Crystal, Symmetry, Case, Functional, Remark, Result
"hydroxylated anatase TiO2(001), with 4.7 terminal OH per nm²", -, "N atom (in C4H13N2Si; bonded to 2 C and Si; accepting an H bond from O) of the adsorbed product of the step O-H* + SiH(NMe2)3 → O-SiH(NMe2)2* + HNMe2, coverage 0.78 per nm²", r2SCAN ΔSCF on r2SCAN+rVV10 geometries, not checked against measurements; the real surface's full reconstruction is left out; the product may have lower forms, ΔBE(N 1s) vs. N bonded to 2 C and Si in SiH(NMe2)3(g) 0.61 eV; initial-state contribution to the N 1s core-level shift relative to N bonded to 2 C and Si in gas-phase SiH(NMe2)3 1.77 eV; relaxation contribution to the N 1s BE shift relative to N bonded to 2 C and Si in the free SiH(NMe2)3 molecule -1.16 eV
hydroxylated (-111) face of monoclinic-phase HfO2 bearing 2.3 terminal and 2.3 bridging OH groups per square nanometer, -, "N atom (in C4H12N2Zr; bonded to 2 C and Zr, and to Hf of the surface) of the adsorbed product of the step O-H* + O-Zr(NMe2)3* → (O)2Zr(NMe2)2* + HNMe2 (earlier: Zr(NMe2)4 binds at O-H and loses NMe2 as HNMe2), coverage 0.76 per nm²", PBEsol ΔSCF on r2SCAN+rVV10 geometries, not checked against measurements; the product may have lower forms, N 1s core-electron binding energy shift (ΔCEBE) from N attached to 2 C and one Zr in gaseous Zr(N(CH3)2)4 0.13 eV
GaN, -, "B-In pair (BGa–InGa), charge 0, atom: N with 1 B at 1.62 Å, 2 Ga at 1.98 to 1.99 Å and 1 In at 2.14 Å, 1.6 Å from the defect", PBEsol ΔSCF on r2SCAN geometries, such values missed their lab check, N 1s core-level binding energy shift from the defect-free crystal 0.05 eV
uncovered (110) face of tungsten, -, "N atom (bonded to 2 C and Zr, and to W of the surface; one of 3 alike) of intact adsorbed Zr(NMe2)4, coverage 0.88 per nm²", RPBE ΔSCF on r2SCAN+rVV10 geometries, "not checked against measurements; at best metastable, as a reacted form is lower", N 1s XPS chemical shift vs. N bonded to 2 C and Zr in gas-phase Zr[N(CH3)2]4 (adsorbate-free surface work function added) 0.55 eV
bare Ru(0001), -, "N atom (bonded to O and Co, and to 2 Ru of the surface) of intact adsorbed Co(CO)3(NO), coverage 0.99 per nm²", r2SCAN ΔSCF on r2SCAN+rVV10 geometries, "not checked against measurements; partly dissociated, with a bond stretched by over 18%", "N 1s CLS with the bare substrate's work function added, vs. gaseous Co(CO)3(NO) (N site bonded to O and Co) -4.60 eV; initial-state part of the N 1s shift (relative to N bonded to O and Co in gaseous Co(CO)3(NO), after adding the adsorbate-free surface's work function) -1.38 eV; final-state (screening) part of the N 1s shift (relative to N bonded to O and Co in gaseous Co(CO)3(NO), after adding the adsorbate-free surface's work function) -3.22 eV"
Si3N4 on the polar faces of Al0.25Ga0.75N, -, N atom (bonded to 2 Si at 1.62 to 1.69 Å with an angle of 117°; 2.4 Å from the defect's centre; 3.9 Å into the amorphous Si3N4 from the interface at the N face (000-1) of Al0.25Ga0.75N) at interstitial H (charge -1; 5.4 Å into the amorphous Si3N4 from the interface at the N face (000-1) of Al0.25Ga0.75N) in a stack, PBEsol ΔSCF on HSE06 geometries, atoms' shifts narrowly missed their lab check; one small model of the interface; includes a wider rearrangement of the stack, N 1s core-level shift relative to the same atom in the defect-free structure -2.07 eV; initial-state component of the N 1s CLS vs. the same atom in the defect-free cell -2.03 eV; final-state (screening) contribution to the N 1s binding energy shift relative to the same atom in the defect-free structure -0.04 eV
pseudomorphic Al0.25Ga0.75N on GaN(0001), -, N atom (bonded to 4 Ga at 1.94 to 1.96 Å; 3.2 Å from the defect's centre; 6.1 Å into the GaN from the interface at the N face (000-1) of GaN) at an N vacancy (charge 0; spin moment 1 μB; 6.2 Å into the GaN from the interface at the N face (000-1) of GaN) in a stack, HSE06 ΔSCF, atoms' shifts narrowly missed their lab check; one small model of the interface; the alloy is an ordered stand-in; the mean of any spin-split line, ΔBE(N 1s) vs. the interior average of defect-free GaN -0.14 eV
wurtzite AlN, P63mc, "B on Al's site next to Zr on Al's site, charge +1, atom: N with 1 B at 1.68 Å, 2 Al at 1.94 to 1.95 Å and 1 Zr at 2.07 Å, 1.7 Å from the defect", PBEsol ΔSCF on r2SCAN geometries, such values missed their lab check, N 1s core-level binding energy shift from the defect-free crystal 0.67 eV
SiO2 on the polar faces of GaN, -, N atom (bonded to 3 Ga at 1.93 to 1.98 Å and 1 Ge at 1.99 Å; bonded to the added Ge; 1.4 Å into the GaN from the interface at the Ga face (0001) of GaN) at a Ga dangling bond (backed by three N) with Ge in place of the Ga (charge 0; 0.4 Å into the GaN from the interface at the Ga face (0001) of GaN) in a stack, r2SCAN ΔSCF on HSE06 geometries, atoms' shifts narrowly missed their lab check; one small model of the interface, N 1s core-level shift relative to the same atom in the defect-free structure -0.05 eV
"bare Si(100), with buckled dimers (p(2×2))", -, "N atom (in C8H24N4Ta; bonded to 2 C and Ta, and to Si of the surface) of reacted Ta(NMe2)5 (split into C6H18N3Ta (on Si) and 2 × C2H6N (on Si)), coverage 0.85 per nm²", PBEsol ΔSCF on r2SCAN+rVV10 geometries, not checked against measurements; other products may be lower, "N 1s BE shift, ref. N bonded to 2 C and Ta in gaseous Ta(NMe2)5, averaged over 5 such atoms 1.08 eV"
amorphous Al2O3 with 7.2 F per nm², -, "N atom (bonded to 2 C and Si, and to Al of the surface; N-C 1.49 Å, N-Si 1.79 Å, N-surface Al 2.22 Å) of intact adsorbed SiMe2(NMe2)2, coverage 0.90 per nm²", PBEsol ΔSCF on r2SCAN+rVV10 geometries, "not checked against measurements; one small patch, and a learned potential made the glass; the surface is metastable, as it has a lower form", ΔBE(N 1s) relative to N bonded to 2 C and 1 Si in Me2Si(NMe2)2(g) 2.54 eV
bare Ir(111), -, "N atom (bonded to 2 C and Ta, and to Ir of the surface; one of 3 alike) of intact adsorbed Ta(NMe2)5, coverage 0.98 per nm²", PBEsol ΔSCF on r2SCAN+rVV10 geometries, "not checked against measurements; partly dissociated, with a bond stretched by over 18%", "core-level N 1s binding-energy shift (relative to N bonded to 2 C and Ta in gaseous Ta(NMe2)5, a mean over 5 such atoms, after adding the adsorbate-free surface's work function) 1.30 eV"
clean m-ZrO2(-111), -, "N atom (bonded to 2 C and Hf, and to Zr of the surface; one of 2 alike) of intact adsorbed HfCp(NMe2)3, coverage 0.75 per nm²", PBEsol ΔSCF on r2SCAN+rVV10 geometries, not checked against measurements, "core-level N 1s binding-energy shift relative to N bonded to 2 C and Hf in gaseous HfCp(NMe2)3, a mean over 3 such atoms -0.10 eV"
amorphous Al2O3 between TiN(001) electrodes with 5.2 more O per nm², -, N atom (bonded to 5 Ti at 2.07 to 2.20 Å; 3.1 Å from the defect's centre; in the electrode's outer plane) at N on O's site (1.9 Å into the amorphous Al2O3 from the electrode's outer plane) in a stack, PBEsol ΔSCF on r2SCAN geometries, "atoms' shifts narrowly missed their lab check; one small model of the interface; the stack has a lower, rebuilt form", N 1s core-level shift relative to the same atom in the defect-free structure -0.14 eV; initial-state component of the N 1s CLS vs. the same atom in the defect-free cell -0.16 eV; final-state (screening) contribution to the N 1s binding energy shift relative to the same atom in the defect-free structure 0.02 eV
"dried amorphous SiO2, with strained, exposed Si and 1.4 free OH per nm²", -, "N atom (bonded to 2 C and Ta, and to Si of the surface; one of 2 alike) of intact adsorbed Ta(NMe2)5, coverage 0.69 per nm²", r2SCAN ΔSCF on r2SCAN+rVV10 geometries, "not checked against measurements; one small patch, and a learned potential made the glass; the surface is metastable, as it has a lower form; at best metastable, as a reacted form is lower", "N 1s BE shift, ref. N bonded to 2 C and Ta in gaseous Ta(NMe2)5, averaged over 5 such atoms 1.58 eV; ground-state (initial-state) contribution to the N 1s binding-energy shift relative to N bonded to 2 C and Ta in gaseous Ta(NMe2)5, averaged over 5 such atoms 2.18 eV; final-state component of the N 1s XPS shift relative to N with 2 C and Ta neighbors in gaseous pentakis(dimethylamido)tantalum, a mean over 5 such atoms -0.60 eV"
SiO2 on Si3N4, -, N atom (bonded to 2 Si at 1.63 Å with an angle of 121°; 3.8 Å from the defect's centre; 3.4 Å into the amorphous Si3N4 from the interface) at a Si dangling bond (backed by three N) with B in place of the Si (charge -2; 6.6 Å into the amorphous Si3N4 from the interface) in a stack, HSE06 ΔSCF, atoms' shifts narrowly missed their lab check; one small model of the interface; its carriers may lie in a trap of the stack's own, N 1s binding energy shift relative to the average inside the defect-free amorphous Si3N4 -3.25 eV
Si4O5N2/Si(001), -, "N atom (bonded to 3 Si at 1.69 to 1.94 Å; 4.3 Å from the defect's centre; 1.8 Å into the amorphous Si4O5N2 from the interface) at a Si dangling bond (backed by three Si, a model of the Pb1 centre) with added O (charge -1; 0.2 Å into the Si from the interface) in a stack", PBEsol ΔSCF on HSE06 geometries, atoms' shifts narrowly missed their lab check; one small model of the interface, "N 1s binding energy shift relative to the average inside the defect-free amorphous Si4O5N2 -1.99 eV; nitrogen 1s chemical shift excluding final-state screening, referred to the average photoemission line inside the amorphous Si4O5N2 film without the defect -1.51 eV; final-state term in ΔE_B(N 1s), taking the interior mean of the defect-free amorphous Si4O5N2 as zero -0.48 eV"
bare Cu(111), -, "N atom (bonded to 2 C and Si, and to Cu of the surface) of intact adsorbed SiH3(NMe2), coverage 1.14 per nm²", PBEsol ΔSCF on r2SCAN+rVV10 geometries, not checked against measurements, "core-level N 1s binding-energy shift (relative to N bonded to 2 C and Si in gaseous SiH3(NMe2), after adding the adsorbate-free surface's work function) -0.52 eV"
HfO2 on GaN(0001), -, N atom (bonded to 3 Ga at 1.90 to 1.92 Å and 1 Hf at 2.61 Å; 0.0 Å from the defect's centre; 0.9 Å into the GaN from the interface at the N face (000-1) of GaN) at an N dangling bond (backed by three Ga) (charge -1; 0.9 Å into the GaN from the interface at the N face (000-1) of GaN) in a stack, PBEsol ΔSCF on HSE06 geometries, atoms' shifts narrowly missed their lab check; one small model of the interface, N 1s core-level shift relative to the same atom in the defect-free structure -1.68 eV; initial-state component of the N 1s CLS vs. the same atom in the defect-free cell -1.20 eV; final-state (screening) contribution to the N 1s binding energy shift relative to the same atom in the defect-free structure -0.48 eV
OH/NH-terminated β-Si3N4(0001) with 6.0 OH nm⁻² and 6.0 NH nm⁻², -, "N atom (in C16H40N4Ta, which has no bond to the surface; bonded to 2 C and Ta; one of 2 alike) of reacted Ta(NtBu)(NEt2)3 (turned into C16H40N4Ta (with H from the slab, with no bond to the surface)), coverage 0.67 per nm²", PBEsol ΔSCF on r2SCAN+rVV10 geometries, "not checked against measurements; the surface is metastable, as it has a lower form; other products may be lower", ΔBE(N 1s) relative to N coordinated to 2 C and one Ta in gaseous Ta(NtBu)(NEt2)3 1.10 eV
Si3N4 on the polar faces of GaN, -, N atom (bonded to 3 Si at 1.71 to 1.80 Å; 0.0 Å from the defect's centre; 3.2 Å into the amorphous Si3N4 from the interface at the Ga face (0001) of GaN) at an N dangling bond (backed by two Si) (charge -1; 3.2 Å into the amorphous Si3N4 from the interface at the Ga face (0001) of GaN) in a stack, HSE06 ΔSCF, atoms' shifts narrowly missed their lab check; one small model of the interface; the defect has rebonded away from its first site, N 1s core-level shift relative to the same atom in the defect-free structure -0.97 eV
clean Ge(100)-p(2×2) with buckled dimers, -, "N atom (bonded to 2 C and Hf, and to Ge of the surface; one of 2 alike) of intact adsorbed HfCp(NMe2)3, coverage 0.78 per nm²", r2SCAN ΔSCF on r2SCAN+rVV10 geometries, "not checked against measurements; partly dissociated, with a bond stretched by over 18%", "core-level N 1s binding-energy shift relative to N bonded to 2 C and Hf in gaseous HfCp(NMe2)3, a mean over 3 such atoms 0.95 eV; initial-state contribution to the N 1s core-level binding-energy shift relative to N bonded to 2 C and Hf in gaseous HfCp(NMe2)3, averaged over 3 such atoms 2.91 eV; core-hole screening contribution to the nitrogen 1s shift relative to N bonded to 2 C and Hf in gaseous HfCp(NMe2)3, mean of 3 such atoms -1.96 eV"
a-Ta2O5 (4.7 OH/nm²), -, "N atom (in C6H17HfN2O; bonded to 2 C and Hf; one of 2 alike) of the adsorbed product of the step O-Hf(NEtMe)3* + H2O → O-Hf(NEtMe)2(OH)* + HNEtMe (earlier: Hf(NEtMe)4 binds at O-H and loses NEtMe as HNEtMe), coverage 0.79 per nm²", HSE06 ΔSCF on r2SCAN+rVV10 geometries, "not checked against measurements; one small patch, and a learned potential made the glass; the surface is metastable, as it has a lower form; the product may have lower forms", ΔBE(N 1s) relative to N bonded to 2 C and 1 Hf in Hf(NEtMe)4(g) -0.68 eV
uncovered (0001) face of rhenium, -, "N atom (in C2H6N; bonded to 2 C, and to 2 Re of the surface) of the adsorbed product of the step SiMe3(NMe2) → SiMe3* + NMe2*, coverage 0.95 per nm²", PBEsol ΔSCF on r2SCAN+rVV10 geometries, not checked against measurements; the product may have lower forms, "core-level N 1s binding-energy shift (relative to N bonded to 2 C and Si in gaseous SiMe3(NMe2), after adding the adsorbate-free surface's work function) -0.08 eV"